Calculated properties

Ga2IBr3 (Cm, monoclinic) by PBE0 (remark: doubtful: it includes the strain energy of another functional's geometry) -> excess enthalpy over a mechanical mixture of C2/m GaI2 and C2/m GaBr2 3.431 meV/atom